{"compound": "RuO2(001) surface", "space_group": "No. 136", "system": "d_slab = 4.6 Å", "method": "DFT-PBE", "WF [eV]": 4.40, "measured": "RuO2 (tetragonal, P42/mnm): work function 5.2 eV"}
{"compound": "rutile MoO2(001) surface", "space_group": "No. 136", "system": "d_slab = 4.0 Å", "method": "DFT (LDA)", "WF [eV]": 3.68, "measured": "MoO2 (P21/c): work function 5.9 eV (photoemission spectroscopy)"}
{"compound": "In2Ga3N2As3(100) surface", "space_group": "No. 44", "system": "d_slab = 5.8 Å", "method": "DFT-PBE", "WF [eV]": 4.52}
{"compound": "HfTiSi4(110) surface", "space_group": "No. 22", "system": "d_slab = 4.3 Å", "method": "DFT-PBE", "WF [eV]": 3.61}
{"compound": "InAlBi2(010) surface", "space_group": "No. 38", "system": "d_slab = 9.1 Å", "method": "PBE+D3(BJ)", "WF [eV]": 4.17}
{"compound": "TaWMo(100) surface", "space_group": "No. 42", "system": "d_slab = 6.4 Å", "method": "revPBE", "WF [eV]": 3.33}
{"compound": "WN(10-10) surface", "space_group": "No. 194", "system": "d_slab = 7.3 Å", "method": "DFT-PBEsol", "WF [eV]": 4.76, "measured": "WN (phase not stated): work function 5 eV"}
{"compound": "Ru", "system": "thin (10-10)-oriented layer, ~12 Å thick", "method": "DFT-PBE", "WF [eV]": 4.79}